Computed values

tetragonal Hf0.5Zr0.5O2 (P42/nmc) whose cation sites are 6.25% Al and 3.12% Ti and whose O sites are 1.56% vacant for charge compensation, zero pressure, one Zr15Hf14Al2TiO63 SQS
functional: LDA
remark: the same calculation in r2SCAN+rVV10 missed its lab check; the tetragonal cell is distorted, and is tetragonal only on average
ΔE vs. Pca2_1: -13.2 meV per formula unit

amorphous InGaZnO4 surface with OH at an areal density of 6.9 nm⁻², Ti atom (in C6H14O2Ti; bonded to 2 O, and to 2 O of the surface) of the adsorbed product of the step O-H* + O-Ti(OiPr)3* → (O)2Ti(OiPr)2* + iPrOH (earlier: Ti(OiPr)4 binds at O-H and loses OiPr as iPrOH), surface coverage 0.86 nm⁻²
functional: r2SCAN ΔSCF on r2SCAN+rVV10 geometries
remark: its lab check passed, but had no case like this; one small patch, and a learned potential made the glass; the surface is metastable, as it has a lower form; its calibration, in a metal, may not carry over; the product may have lower forms; less sure for a transition metal in a compound
Ti 2p3/2 core ionization energy (relative to the vacuum level of the surface with no adsorbate, calibrated using one experimental peak): 461.76 eV

m-HfO2, interstitial nickel (Ni_i), total spin moment of 0 μB in the +2 charge state and 1 μB in the +1 charge state
functional: HISS
remark: a lower electronic state was found; such values missed their lab check
PL FWHM (0 K, electron capture, initial charge +2): 0.67 eV

the aqueous oxidation of the Si-Si bond of SiH(OSiH3)(SiH3)-SiH3 (a cluster model of silicon's native oxide) by ClO⁻, 3 further explicit waters, etchant at 1 mol/L, one-step oxidation
functional: ωB97M-V/C-PCM//B3LYP-D4
remark: this method missed its lab check
complexation free energy at 25 °C (reactant complex minus separated reactants): 38.2 kJ mol⁻¹
Gibbs energy of the transition state relative to the separated reactants (2 Si-O bonds form, Si-Si breaks and O-Cl breaks, 25 °C): 40.9 kJ/mol
Gibbs free energy of the product complex relative to the separated reactants at 25 °C: -481.6 kJ mol⁻¹

gaseous Ir(SiH3), name: (silyl)iridium
functional: G0W0@ωB97X-D3(BJ)//ωB97X-D3(BJ)
remark: not checked against measurements
vertical ionization energy from occupied level 7 (counted from the HOMO, degenerate levels as one): 10.4 eV
vertical ionization energy from occupied level 8 (counted from the HOMO, degenerate levels as one): 10.9 eV
vertical ionization energy from occupied level 9 (counted from the HOMO, degenerate levels as one): 12.1 eV
vertical ionization energy from occupied level 10 (counted from the HOMO, degenerate levels as one): 17.3 eV

aluminum (110) (clean starting surface, added bromine coverage 1.1 nm⁻²), recoil ejection of AlBr from the surface, COM kick to AlBr along the outward normal, 7 Al-Al bonds to slab, group's Al at depth 2.32 Å from topmost atom, A_cell = 0.90 nm², T = 0 K
functional: r2SCAN molecular dynamics
remark: not checked against measurements
kinetic energy left in the outward centre-of-mass motion of AlBr once free of the surface, estimated for a recoil of 2.765 eV: 0.08 eV
kinetic energy left in the outward centre-of-mass motion of AlBr once free of the surface, estimated for a recoil of 2.995 eV: 0.28 eV
kinetic energy left in the outward centre-of-mass motion of AlBr once free of the surface, estimated for a recoil of 3.736 eV: 0.98 eV

reactant complex of the gas-phase ligand exchange CuI + Al(N(CH3)2)3 → Cu(N(CH3)2) + Al(N(CH3)2)2I, spin-zero state
functional: ωB97X-D3(BJ)
Al–I distance (bond formed in the reaction): 4.39 Å
Al–I Mayer BO (bond made in the reaction): 0.03

HfSiO4 (I41/amd), Ni on Hf's site, net spin 3 μB at charge +1 and 2 μB at charge 0
functional: HSE
remark: such barriers missed their lab check, and real ones can be far lower
classical barrier for hole capture at charge state 0 (configuration-coordinate diagram): 0.00 eV
activation barrier for capture of a hole at charge 0, Marcus model: 0.00 eV

the gas-phase silylation Co(Me-amd)2 + Si2H6 → Co(Me-amd)(SiH3) + SiH3N(C(CH3)(NCH3))(CH3), Me-amd: N,N'-dimethylacetamidinate
functional: transition-state theory with Eckart tunneling on r2SCAN-D4//ωB97X-D3(BJ)
remark: not checked against measurements
log10 of the high-pressure-limit rate constant (cm³ molecule⁻¹ s⁻¹) at 100 °C: -18.1
log10 of the high-pressure-limit rate constant (cm³ molecule⁻¹ s⁻¹) at 200 °C: -16.4
log10 of the high-pressure-limit rate constant (cm³ molecule⁻¹ s⁻¹) at 300 °C: -16.1
log10 of the high-pressure-limit rate constant (cm³ molecule⁻¹ s⁻¹) at 400 °C: -16.0

dissociation of adsorbed HI into adsorbed H and I on Ir(111) with 13.6 preadsorbed F atoms per nm², periodic surface cell of 1.03 square nanometres
functional: optB88-vdW//rev-vdW-DF2
remark: not checked against measurements; an adsorbed state may be short-lived
energy change of the surface reaction, each species adsorbed on its own: -0.47 eV

reaction Zr(CH3)Cp2Cl* + H* → ZrCp2Cl* + CH4* on Al-terminated D023-ZrAl3(110)
functional: harmonic transition-state theory on optB88-vdW//rev-vdW-DF2
remark: the same calculation in rev-vdW-DF2 missed its lab check on barriers; a lower minimum lies just before the saddle
200 °C forward rate constant per site at unit coverages, log10(k/s⁻¹): 4.5
300 °C forward rate constant per site at unit coverages, log10(k/s⁻¹): 5.8
400 °C forward rate constant per site at unit coverages, log10(k/s⁻¹): 6.8

IrAl (Pm-3m), Ti migration by the vacancy mechanism, on Ir's site, paired with a vacancy of Ir
functional: PBEsol on r2SCAN geometries
remark: the same calculation in r2SCAN missed its lab check; an upper bound
diffusion activation energy at constant vacancy concentration: 4.75 eV

amorphous Ga-Zn oxide (Ga:Zn = 1:1), Zn atom (bonded to 4 O; 3.60 Å from the defect) at interstitial H (charge +1; as a hydroxyl; nearest metals Ga at 2.4 Å, Zn at 2.6 Å, Ga at 2.7 Å, Zn at 2.9 Å and Ga at 3.1 Å)
functional: HSE06 on r2SCAN geometries
remark: such values missed their lab check; a learned potential made the glass
⁶⁷Zn C_Q: -21.0 MHz

amorphous In-Ga-Zn-O (In:Ga:Zn = 2:1:3), O atom (bonded to 2 In, 1 Ga and 2 Zn; 3.34 Å from the defect) at an O vacancy (charge +2; the missing O was bonded to 2 In and 1 Zn; nearest metals In at 2.3 Å, In at 2.5 Å, Zn at 2.8 Å, Ga at 2.9 Å and Ga at 3.0 Å)
functional: r²SCAN
remark: not checked against measurements; a learned potential made the glass; without the cell's charged background, about 0.2 eV higher per unit of positive charge; with the core hole its sign may differ
O 1s binding energy shift in the initial-state approximation, relative to the O mean in the pristine film: 0.17 eV
initial-state O 1s core-level binding energy shift relative to the same atom in the defect-free structure: -0.02 eV

the aqueous cleavage of the In-O bond of In(OH)2(H2O)-OGa(OH)2(H2O) (a cluster model of an oxide of In, Ga, Zn or Sn, such as IGZO or ITO) by HF, 3 further explicit waters, etchant at 1 mol/L, a path on which the metal first binds the new group
functional: PBE0-D3(BJ)/SMD//B3LYP-D4
remark: this method missed its lab check; includes the metal's uptake of water; the metal may hold too few waters; forms with a further bridge, which can be much lower, were left out
Gibbs free energy of the product complex relative to the separated reactants at 25 °C: -53.9 kJ mol⁻¹

ionization of [As(C4H4O6)(OH)] in water to its conjugate base [As(C4H3O6)(OH)]⁻ and H⁺, ligand, in any protonation state: L-tartrate
functional: PBE0-D3(BJ)/SMD//B3LYP-D4 with no outer waters and a literature proton hydration energy
remark: the same calculation in ωB97M-V/SMD missed its lab check; the method's mean absolute error on like measurements is 4.1 log units
pKa (25 °C): 3.3

In-Ga-O in the amorphous phase (In:Ga at. ratio 1:2), Ga atom (bonded to 5 O; 3.34 Å from the defect) at interstitial H (charge -1; as a hydroxyl; nearest metals Ga at 2.4 Å, Ga at 2.5 Å, Ga at 2.7 Å, Ga at 2.8 Å and In at 3.2 Å)
functional: HSE06 on r2SCAN geometries
remark: such values missed their lab check; a learned potential made the glass; it may ionize in a larger cell; metals trap two of the electrons, and in HSE06 such forms are almost never as stable as charge +1
NQCC C_Q for Ga-71: -12.7 MHz

Pb2ZrTiO6 (R3m, rhombohedral), iron at the titanium position (Fe_Ti)
functional: r²SCAN
Bader charge of the Fe atom in charge state +1: 1.98 e
Bader charge of the Fe atom in charge state -1: 1.88 e
Bader charge of the Fe atom in charge state -2: 1.53 e

Ruddlesden-Popper Sr4Ti3O10 with 2 La_Sr + 2 Na_Sr in a supercell of 2 formula units, lowest arrangement found, stress-free, space group Pc
functional: r2SCAN+rVV10
remark: not checked against measurements; the Ruddlesden-Popper cell can't hold tilts that may lower it; its symmetry isn't settled
mean distance between strontium and its coordinating neighbours: 2.678 Å
shortest bond distance involving strontium: 2.389 Å
effective co-ordination number of strontium: 9.6
largest deviation of Sr from its ideal lattice site: 0.11 Å
mean distance between sodium and its coordinating neighbours: 2.638 Å
shortest bond distance involving sodium: 2.407 Å

CH3 adsorbed on Si(111)-(1×1)-H with monolayer H termination of the top Si atoms, coverage 0.87 per nm², reacted: CH4 (with H from the surface, unbound)
functional: rev-vdW-DF2//r2SCAN+rVV10
remark: not checked against measurements; other products may be lower
energy of reactive adsorption from the gas phase, negative for exothermic adsorption: -1.41 eV

bare m-ZrO2(-111) surface, intact adsorbed dicobalt hexacarbonyl tert-butylacetylene, surface coverage 0.75 nm⁻²
functional: r2SCAN on r2SCAN+rVV10 geometries
remark: at best metastable, as a reacted form is lower
ΔVL on adsorption with respect to the adsorbate-free substrate: 0.08 eV

α-cristobalite SiO2(101) surface with a single-silanol density of 4.9 nm⁻², reaction O-Fe(C5H5)* + N2H4 → O-Fe(NHNH2)* + CpH (co-reactant's ligand exchange; following O-H* + FeCp2 → O-Fe(C5H5)* + CpH; the grafted Fe is bonded to one O and one OH of the surface), 1.63 nm² simulation cell
functional: HSE06-D3(BJ)//r2SCAN+rVV10
remark: r2SCAN+rVV10 missed its lab check on barriers; a lower path may exist
activation energy with respect to the adsorbed reactant: 1.51 eV
TS energy vs. separated reactants: 0.40 eV
reverse barrier from the adsorbed products: 0.48 eV
max(E_j − E_i) over all states i and later states j of the reaction path, including the desorbed state: 1.81 eV

the gas-phase dissociation Ru(acac)2(cod) → Ru(acac)(cod) + acac, acac: acetylacetonato, cod: 1,5-cyclooctadiene
functional: B2GP-PLYP-D3(BJ)//ωB97X-D3(BJ)
remark: not checked against measurements
bond dissociation energy (BDE) at 0 K: 3.02 eV

clean RuAl(110) surface, ordered monolayer of the alkyne C10H18 (R-C≡CH → RCC* + ½ H2, R = octyl)
functional: r2SCAN+rVV10 on rev-vdW-DF2 geometries
remark: this kind of calculation missed its lab check; r2SCAN+rVV10's magnetism here may be an artefact
packing density with the lowest energy per molecule among 3.19, 3.99 and 5.32: 3.99 molecules/nm²